- GeBiSb₃Se₇ [P3m1, No. 156]: SCAN (remark: doubtful: the gap is so narrow that the bands may be crossed or inverted) calculated lowest direct bandgap 0.110 eV
- ferroelectric LiTaO3 [R3c], +1.2% biaxial strain in the (11-20) plane: vdW-DF-cx calculated lowest direct bandgap 3.573 eV [expt.: unstrained LiTaO3 (R3c): smallest direct gap 4.9 eV (298 K)]
- ordered In₀.₅Al₁.₅O₃ [R3, No. 146], (101̄0) biaxial strain, ε∥ = +1.5%, ε⊥ = 0: PBE0@PBE calculated lowest direct bandgap 5.745 eV
- ordered SnS₁.₅Se₀.₅ [P3m1, No. 156], +0.5% biaxial strain parallel to (0001): GW (G0W0 from LDA) calculated lowest direct bandgap 1.423 eV
- PtP₂SnSe₆ [C2, No. 5], under uniaxial strain of -1% in the [001] direction: HSE06@PBE calculated lowest direct bandgap 1.286 eV
- InScY₂N₄ [Cm, No. 8], +2% biaxial strain parallel to (001): DFT-PBEsol calculated lowest direct bandgap 1.346 eV
- InCuTl₂Cl₆ [P3̄m1, No. 164]: DFT-HSE06 calculated lowest direct bandgap 2.916 eV
- ordered Sc₀.₅Al₀.₅N [P4/mmm, No. 123]: DFT-HSE06 calculated lowest direct bandgap 1.818 eV